{"formula": "HfO8W2", "sg": "P213", "case": "Nb dopant on a Hf site (Nb_Hf)", "xc": "r2SCAN with HSE06 band edges", "remark": "further charges may be stable", "number of singly occupied orbitals in the +1 charge state": 0.00, "number of singly occupied orbitals in the 0 charge state": 1, "number of singly occupied orbitals in the -1 charge state": 2, "number of singly occupied orbitals in the -2 charge state": 3}
{"formula": "GaO4V", "sg": "Cmcm", "case": "vanadium vacancy (Vac_V)", "xc": "r2SCAN with HSE06 band edges", "remark": "further charges may be stable", "number of singly occupied orbitals in the +2 charge state": 1, "number of singly occupied orbitals in the +1 charge state": 0.00, "number of singly occupied orbitals in the -1 charge state": 2, "number of singly occupied orbitals in the -2 charge state": 1, "number of singly occupied orbitals in the -3 charge state": 0.00}
{"formula": "Al2Ru3Si3", "sg": "P-1", "case": "Al-on-Ru antisite defect (Al_Ru), 2i site at (0.37, 0.03, 0.23)", "xc": "r2SCAN with HSE06 band edges", "remark": "further charges may be stable", "number of singly occupied orbitals in the +1 charge state": 0.00, "number of singly occupied orbitals in the 0 charge state": 1}
{"formula": "PS4Y", "sg": "I41/acd", "case": "Mg dopant on an Y site (Mg_Y), 8a position with (x, y, z) = (0, 0.25, 0.38)", "xc": "r2SCAN with HSE06 band edges", "number of singly occupied orbitals in the +1 charge state": 0.00, "number of singly occupied orbitals in the 0 charge state": 1, "number of singly occupied orbitals in the -1 charge state": 0.00}
{"formula": "orthorhombic N2SiZn", "sg": "Pna21", "case": "Si vacancy (V_Si)", "xc": "r2SCAN with HSE06 band edges", "remark": "further charges may be stable", "number of singly occupied orbitals in the +4 charge state": 0.00, "number of singly occupied orbitals in the +3 charge state": 1, "number of singly occupied orbitals in the +2 charge state": 0.00, "number of singly occupied orbitals in the +1 charge state": 1, "number of singly occupied orbitals in the 0 charge state": 0.00, "number of singly occupied orbitals in the -3 charge state": 1}
{"formula": "chalcopyrite In0.5Ga0.5P", "case": "P vacancy (V_P)", "xc": "r2SCAN with HSE06 band edges", "number of singly occupied orbitals in the +1 charge state": 0.00, "number of singly occupied orbitals in the 0 charge state": 1, "number of singly occupied orbitals in the -1 charge state": 0.00, "number of singly occupied orbitals in the -2 charge state": 1}
{"formula": "Ca4P8Sr", "sg": "C2/m", "case": "Se dopant on a P site (Se_P), 8j, frac. coords. 0.22 0.35 0.73", "xc": "r2SCAN with HSE06 band edges", "number of singly occupied orbitals in the +1 charge state": 0.00, "number of singly occupied orbitals in the 0 charge state": 1, "number of singly occupied orbitals in the -1 charge state": 0.00}
{"formula": "rhombohedral YOF", "sg": "R-3m", "case": "F vacancy", "xc": "r2SCAN with HSE06 band edges", "remark": "further charges may be stable", "number of singly occupied orbitals in the +1 charge state": 0.00, "number of singly occupied orbitals in the 0 charge state": 1, "number of singly occupied orbitals in the -1 charge state": 0.00}
{"formula": "B4MoY", "sg": "Pbam", "case": "Mo vacancy (V_Mo)", "xc": "r2SCAN with HSE06 band edges", "remark": "further charges may be stable", "number of singly occupied orbitals in the -1 charge state": 1}
{"formula": "4H-CSi", "case": "Fe dopant on a Si site (Fe_Si), Wyckoff position 2b at (1/3, 2/3, 0.25)", "xc": "r2SCAN with HSE06 band edges", "number of singly occupied orbitals in the +2 charge state": 2, "number of singly occupied orbitals in the 0 charge state": 0.00, "number of singly occupied orbitals in the -1 charge state": 5, "number of singly occupied orbitals in the -2 charge state": 4}
{"formula": "Y2(CO3)3", "sg": "I213", "case": "interstitial Li", "xc": "r2SCAN with HSE06 band edges", "remark": "further charges may be stable", "number of singly occupied orbitals in the +1 charge state": 0.00, "number of singly occupied orbitals in the 0 charge state": 1}
{"formula": "Ba2Hf3O8", "sg": "C2/m", "case": "Ba on Hf's site, site 4h at 0 0.26 0.5", "xc": "r2SCAN with HSE06 band edges", "number of singly occupied orbitals in the -1 charge state": 1, "number of singly occupied orbitals in the -2 charge state": 0.00}
{"formula": "RbCdCl3", "sg": "Pnma", "case": "Y on Cd's site", "xc": "r2SCAN+rVV10 with HSE06 band edges", "number of singly occupied orbitals in the +1 charge state": 0.00, "number of singly occupied orbitals in the 0 charge state": 1, "number of singly occupied orbitals in the -1 charge state": 0.00}
{"formula": "ordered Hg0.5Cd0.5O", "sg": "C2/m", "case": "Hg vacancy (V_Hg)", "xc": "r2SCAN with HSE06 band edges", "remark": "The perfect crystal gains by a distortion that a defect or a carrier set off in another calculation, so it is probably unstable at 0 K, and these numbers are for the undistorted form", "number of singly occupied orbitals in the +2 charge state": 2, "number of singly occupied orbitals in the +1 charge state": 1, "number of singly occupied orbitals in the 0 charge state": 0.00, "number of singly occupied orbitals in the -2 charge state": 0.00}
{"formula": "hexagonal SZn", "case": "Zn interstitial (Zn_i)", "xc": "r2SCAN with HSE06 band edges", "remark": "further charges may be stable", "number of singly occupied orbitals in the +2 charge state": 0.00, "number of singly occupied orbitals in the +1 charge state": 1, "number of singly occupied orbitals in the 0 charge state": 0.00}
{"formula": "ilmenite-type MgGeO3", "sg": "R-3", "case": "Li on Mg's site", "xc": "r2SCAN with HSE06 band edges", "remark": "further charges may be stable", "number of singly occupied orbitals in the 0 charge state": 1, "number of singly occupied orbitals in the -1 charge state": 0.00}
{"formula": "ordered Mg0.5Zn0.5O", "sg": "P3m1", "case": "Li dopant on a Mg site (Li_Mg)", "xc": "r2SCAN with HSE06 band edges", "remark": "further charges may be stable", "number of singly occupied orbitals in the 0 charge state": 1, "number of singly occupied orbitals in the -1 charge state": 0.00}
{"formula": "InNbO4", "sg": "P2/c", "case": "N on O's site, site 4g at 0.29 0.4 0.06", "xc": "r2SCAN with HSE06 band edges", "number of singly occupied orbitals in the +3 charge state": 0.00, "number of singly occupied orbitals in the +2 charge state": 1, "number of singly occupied orbitals in the +1 charge state": 0.00, "number of singly occupied orbitals in the 0 charge state": 1, "number of singly occupied orbitals in the -1 charge state": 0.00}
{"formula": "NO3PSr2", "sg": "Pnma", "case": "N vacancy (V_N)", "xc": "r2SCAN with HSE06 band edges", "number of singly occupied orbitals in the +2 charge state": 1, "number of singly occupied orbitals in the +1 charge state": 0.00, "number of singly occupied orbitals in the 0 charge state": 1, "number of singly occupied orbitals in the -1 charge state": 0.00}
{"formula": "cubic As2Mg3", "sg": "Ia-3", "case": "Mn dopant on a Mg site (Mn_Mg)", "xc": "r2SCAN with HSE06 band edges", "remark": "further charges may be stable", "number of singly occupied orbitals in the 0 charge state": 5}
{"formula": "GaIr2Nb2Sb", "sg": "I-42d", "case": "Nb vacancy (V_Nb)", "xc": "r2SCAN with HSE06 band edges", "number of singly occupied orbitals in the +1 charge state": 0.00, "number of singly occupied orbitals in the 0 charge state": 1}
{"formula": "Cu2O2Sr", "sg": "I41/amd", "case": "N dopant on an O site (N_O)", "xc": "r2SCAN with HSE06 band edges", "remark": "further charges may be stable", "number of singly occupied orbitals in the 0 charge state": 1, "number of singly occupied orbitals in the -1 charge state": 0.00}
{"formula": "GaO", "sg": "P41212", "case": "N dopant on an O site (N_O)", "xc": "r2SCAN with HSE06 band edges", "remark": "further charges may be stable", "number of singly occupied orbitals in the 0 charge state": 1, "number of singly occupied orbitals in the -1 charge state": 0.00}
{"formula": "BaPtCl6", "sg": "C2/c", "case": "interstitial Cl", "xc": "r2SCAN+rVV10 with HSE06 band edges", "number of singly occupied orbitals in the +1 charge state": 0.00, "number of singly occupied orbitals in the 0 charge state": 1, "number of singly occupied orbitals in the -1 charge state": 0.00}